ZrSeHI [R3m, #160], nanosheet, 3-layer stack by r2SCAN+D3(BJ) (remark: doubtful) → electron work function 2.69 eV
CaPtGe (0 0 1) [P2_1/c, #14], 13.9 Å slab by optB86b-vdW → electron work function 4.00 eV
Pt7Sn3 (1 0 0) [C2/m, #12], 15.2 Å slab by r2SCAN+SOC → electron work function 4.49 eV
BaPd2Al5 (0 1 0) [Immm, #71], 18.3 Å slab by BEEF-vdW → electron work function 3.62 eV
Hf3Ir2RhAl3 [P-62m], (10-10) surface, 12.4 Å film by GGA-PBEsol → electron work function 4.24 eV
TiAl2 (10-10) [P6_3/mmc, #194], 4.4 Å slab by HSE → electron work function 4.10 eV
Ta2Nb2CN3 (11-20) [P-3m1, #164], 4.6 Å slab by TASK → electron work function 3.50 eV
Li3OsO4 (0 1 0) [C2/m, #12], 7.2 Å slab by N12 (remark: not the ground state) → electron work function 4.61 eV
Ir2CoAl (11-20) [P3m1, #156], 6.8 Å slab by r²SCAN (remark: doubtful) → electron work function 4.46 eV
MnPd4Al5 (1 1 0) [P4/mmm, #123], 8.5 Å slab by GGA-PBEsol → electron work function 4.80 eV
Cs2ZnSi (0 1 0) [Cmcm, #63], 19.4 Å slab by vdW-DF3-opt1 → electron work function 2.21 eV
BaNiSn2 [R-3m], (11-20) surface, 4.3 Å film by r2SCAN+rVV10 → electron work function 3.32 eV
CoCuInBi (0 1 0) [Pmc2_1, #26], 5.5 Å slab by HISS (remark: doubtful) → electron work function 4.37 eV
SrCa2Zn3 (1 1 0) [P4/mmm, #123], 7.8 Å slab by r²SCAN → electron work function 2.99 eV
BaHg2 (1 1 0) [Imma, #74], 8.6 Å slab by BEEF-vdW → electron work function 3.09 eV
Ag2Cu3 (0001) [R-3m, #166], 10.7 Å slab by r²SCAN → electron work function 4.43 eV
Ag4CuIn (0 1 0) [Amm2, #38], 7.4 Å slab by GGA-PBEsol → electron work function 4.21 eV
Ca3Ir2B (1 0 0) [C2/c, #15], 9.0 Å slab by r2SCAN+SOC → electron work function 3.07 eV
Hf2TlC (10-10) [P6_3/mmc, #194], 14.3 Å slab by vdW-DF2 → electron work function 3.26 eV
Ru4Pt (10-10) [P6_3/mmc, #194], 9.4 Å slab by LDA → electron work function 5.10 eV
Ag4Sn2Se5 (10-11) [R-3m, #166], 7.2 Å slab by r²SCAN → electron work function 5.30 eV
SrCuGe (11-20) [P-6m2, #187], 12.5 Å slab by r2SCAN+D3(BJ)+SOC → electron work function 3.51 eV
Ca3Mg3In2 (10-10) [P-62m, #189], 6.9 Å slab by TM → electron work function 3.00 eV
Sc4Te4Se (1 1 0) [C2/m, #12], 7.5 Å slab by r2SCAN+SOC → electron work function 3.81 eV
Pd4Au3Sn2 (0 1 0) [C2/m, #12], 6.2 Å slab by HSE → electron work function 4.64 eV
Zr3NbC2N2 [R-3m], (11-20) surface, 4.8 Å film by vdW-DF → electron work function 2.87 eV
FeCo2 (0 0 1) [C2/m, #12], 11.9 Å slab by HSE → electron work function 3.83 eV
Ti3In (1 1 1) [Pm-3m, #221], 4.7 Å slab by vdW-DF3-opt2 → electron work function 4.42 eV
Ti2Pd2Ag, (100)-oriented slab, ~15 Å thick, indexed on the ordered crystal's axes, outermost Pd replaced by Cu by GGA-PBEsol → electron work function 3.88 eV
MgAu4CuAl2 (10-10) [R-3m, #166], 3.9 Å slab by r²SCAN → electron work function 4.24 eV
SrAg2GaS4 (1 0 0) [I-42m, #121], 10.1 Å slab by GGA-PBEsol → electron work function 5.97 eV
LaPtGe2 (0 0 1) [Cmcm, #63], 4.4 Å slab by HSE → electron work function 4.04 eV